Computed values

- amorphous Ga-Zn oxide (Ga:Zn = 5:1), O atom (bonded to 3 Ga; 3.99 Å from the defect) (the lower in shift of 2 such) at interstitial H (charge +1; as a hydroxyl; nearest metals Ga at 2.3 Å, Ga at 2.4 Å, Ga at 2.5 Å, Ga at 2.6 Å and Ga at 3.4 Å): DFT (r2SCAN) (remark: not checked against measurements; a learned potential made the glass; includes a lasting rearrangement of the glass; without the cell's charged background, about 0.2 eV higher per unit of positive charge; with the core hole its sign may differ) O 1s binding energy shift in the initial-state approximation, relative to the O mean in the pristine film -0.14 eV, initial-state O 1s core-level binding energy shift relative to the same atom in the defect-free structure 0.04 eV
- a-InGaO (In:Ga = 1:5), O atom (bonded to 3 Ga; 3.46 Å from the defect) at an O vacancy (charge +2; the missing O was bonded to 3 Ga; nearest metals Ga at 1.7 Å, Ga at 2.1 Å, Ga at 2.2 Å, Ga at 2.5 Å and Ga at 3.3 Å): DFT (r2SCAN) (remark: not checked against measurements; a learned potential made the glass; without the cell's charged background, about 0.2 eV higher per unit of positive charge; with the core hole its sign may differ) O 1s binding energy shift in the initial-state approximation, relative to the O mean in the pristine film -0.03 eV, initial-state O 1s core-level binding energy shift relative to the same atom in the defect-free structure -0.05 eV